Calculated properties

With r2SCAN (VASP, free layers: 2, k points: 12, layers: 4), we obtain for O2 on Pt(111) at +2% strain, with oxygen at 1/2 ML an O2 dissociation barrier of 1.44 eV, an E_ads(O2, dissociative) of -0.22 eV and a work function Φ before O2 reaches the surface of 5.98 eV. Calculations on O2 on a one-atom-thick Mo overlayer on W(110) with 3/8 ML of O adatoms at sites neighboring the pair with BEEF-vdW (Quantum ESPRESSO, free layers: 2, k points: 12, layers: 4) yield an O2 dissociation barrier of 0.00 eV, an E_ads(O2, dissociative) of -7.12 eV and a work function Φ before O2 reaches the surface of 5.20 eV.